First-principles data

## LuSbI$_6$ (C2), $\mathrm{Br_{I}}$ (site 3 of 3), on 1 of 24 sublattice sites
HSE06+D3(BJ) results
energy of substitution: -0.30 eV

## CuCd2GaTe4 (I-42m), In substituting for Cd, 1 in 8
GGA-PBEsol results
energy of substitution: 0.76 eV

## PtAg$_5$ (P-6m2), $\mathrm{Au_{Ag}}$ (site 2 of 3), on 1 of 20 sublattice sites
HSE results
energy of substitution: -0.17 eV

## 6R-tantalum(IV) selenide, $\mathrm{Ru_{Ta}}$ (site 1 of 2), on 1 of 8 sublattice sites
r²SCAN results
remark: doubtful: it includes the strain energy of another functional's geometry
energy of substitution: 0.78 eV

## Ta5Ga2C3 (R-3m), Si substituting for Ga, 1 in 8
PET-OMat-S (machine-learned potential) results
energy of substitution: 0.11 eV

## Cu$_2$ZnSnS$_4$ (copper zinc tin sulphide) (Pmn2$_1$), $\mathrm{Ta_{Sn}}$, on 1 of 4 sublattice sites
PET-OMat-S (machine-learned potential) results
energy of substitution: -0.74 eV

## SnSi10C (Pm), Ga substituting for Si (site 10 of 10), 1 in 40
r²SCAN results
energy of substitution: 0.50 eV

## Sc$_2$In$_3$AlN$_6$ (Pmm2), $\mathrm{P_{N}}$ (site 4 of 6), on 1 of 12 sublattice sites
r2SCAN+D3(BJ)-ATM results
energy of substitution: 2.93 eV

## Cr$_{23}$C$_6$ (Fm-3m), $\mathrm{Mo_{Cr}}$ (3-fold site), on 1 of 23 sublattice sites
HSE results
energy of substitution: -0.25 eV

## Pt$_4$AgTe$_8$ (I-4m2), $\mathrm{Cl_{Te}}$ (4-fold site), on 1 of 16 sublattice sites
OFR2 results
remark: doubtful: it includes the strain energy of another functional's geometry
energy of substitution: 0.03 eV

## In2Ga2S3Te (Pm), Hg substituting for In (6-fold site), 1 in 8
HSE results
remark: doubtful: it includes the strain energy of another functional's geometry
energy of substitution: 0.98 eV

## alpha-PbO2-type tin(IV) oxide (Pbcn), $\mathrm{Li_{Sn}}$, on 1 of 16 sublattice sites
HSE results
energy of substitution: 6.83 eV

## Nb$_3$Au$_2$ (I4/mmm), $\mathrm{Pt_{Au}}$, on 1 of 10 sublattice sites
r²SCAN results
energy of substitution: -0.71 eV

## Sc$_2$CS (P6$_3$/mmc), $\mathrm{Sb_{S}}$, on 1 of 8 sublattice sites
SevenNet-0 (machine-learned potential) results
energy of substitution: 3.49 eV

## W$_2$Cr$_2$CN$_3$ (P-6m2), $\mathrm{B_{C}}$, on 1 of 4 sublattice sites
HSE results
energy of substitution: -0.66 eV

## PtCoO$_2$ (R-3m), $\mathrm{Lu_{Pt}}$, on 1 of 7 sublattice sites
DFT-LDA results
remark: doubtful: it includes the strain energy of another functional's geometry
energy of substitution: -3.76 eV

## Nb$_2$Tl$_5$S$_4$Cl$_9$ (Immm), $\mathrm{Sn_{Tl}}$ (6-fold site), on 1 of 10 sublattice sites
GGA-PBEsol results
energy of substitution: 1.30 eV

## PtNi3Al4 (I4/mmm), Cd substituting for Al, 1 in 16
HSE results
energy of substitution: 1.70 eV

## La$_2$Au$_4$Ga$_3$Sb (P-4m2), $\mathrm{As_{Sb}}$, on 1 of 4 sublattice sites
r2SCAN+D3(BJ) results
energy of substitution: -0.03 eV

## ZrSnSe$_4$ (Cmc2$_1$), $\mathrm{P_{Se}}$ (site 4 of 4), on 1 of 24 sublattice sites
rVV10 results
remark: doubtful
energy of substitution: 1.01 eV

## Au$_5$Cu$_4$Al (P4/mmm), $\mathrm{Pd_{Au}}$ (next to 2 Au and 8 Cu), on 1 of 20 sublattice sites
r2SCAN+SOC results
remark: doubtful: it includes the strain energy of another functional's geometry
energy of substitution: -0.21 eV

## Nb$_3$Al$_2$C (P4$_1$32), $\mathrm{Se_{C}}$, on 1 of 4 sublattice sites
GGA-PBEsol results
energy of substitution: 1.38 eV

## theta-aluminum(III) oxide, $\mathrm{Mo_{Al}}$ (6-fold site), on 1 of 12 sublattice sites
r²SCAN results
energy of substitution: 4.73 eV

## tetragonal SrHfO3 (I4/mcm), V substituting for Sr, 1 in 8
HSE results
remark: doubtful: the cell's symmetry or starting geometry may have kept it from a lower structure
energy of substitution: 3.49 eV

## V$_2$WFe (Fm-3m), $\mathrm{Mn_{V}}$, on 1 of 16 sublattice sites
PET-OMat-S (machine-learned potential) results
energy of substitution: 0.40 eV

## Pt$_8$In$_2$P (Cmmm), $\mathrm{Ag_{In}}$, on 1 of 6 sublattice sites
HSE results
remark: doubtful: it includes the strain energy of another functional's geometry
energy of substitution: 2.46 eV

## TaPdCu$_4$ (F-43m), $\mathrm{Ag_{Pd}}$, on 1 of 4 sublattice sites
r²SCAN results
energy of substitution: 1.22 eV

## Sc$_6$FeZn$_5$ (C2/m), $\mathrm{Y_{Sc}}$ (next to 1 Fe, 6 Sc and 7 Zn), on 1 of 12 sublattice sites
GGA-PBEsol results
energy of substitution: 0.30 eV

## Hf$_4$IrAs (P4/mcc), $\mathrm{P_{As}}$, on 1 of 4 sublattice sites
GGA-PBEsol results
energy of substitution: -0.54 eV

## Ca$_4$LaB$_3$O$_{10}$ (Cm), $\mathrm{S_{O}}$ (site 2 of 6), on 1 of 20 sublattice sites
GGA-PBEsol results
energy of substitution: 3.83 eV

## Ti$_5$Ge$_3$ (P-31m), $\mathrm{Sb_{Ge}}$, on 1 of 18 sublattice sites
r²SCAN results
energy of substitution: 0.69 eV

## ZrMo$_2$O$_8$ (zirconium(IV) molybdate) (C2/c), $\mathrm{Ta_{Mo}}$, on 1 of 8 sublattice sites
r²SCAN results
energy of substitution: -0.58 eV